First-principles data

At the r²SCAN level, chlorine diffusing through bulk iridium (remark: this method missed its lab check) shows a migration energy of the substitutional chlorine–iridium vacancy complex of 3.19 eV.